Simulation summary

## (011) surface of antipolar orthorhombic (Pbca) HfO2, long axis a, with water at a chemical potential of -1.0 eV from a free molecule's energy at 0 K, lowest termination found
r²SCAN+rVV10 results
remark: this method missed its lab check
surface energy: 1.38 J/m²

## the (100) surface of polar orthorhombic (Pca21) ZrO2, polar axis c, bare, lowest termination found
r²SCAN+rVV10 results
remark: not checked against measurements
surface energy: 1.77 J/m²

## the (001) surface of polar orthorhombic (Pca21) Hf0.5Zr0.5O2, polar axis c, with water at a chemical potential of -1.5 eV from a free molecule's energy at 0 K, lowest termination found, mean of both sides, with H⁺ taken off on the polarization's positive face and H⁺ added on its negative one
r²SCAN+rVV10 results
remark: this method missed its lab check
surface energy: 1.63 J/m²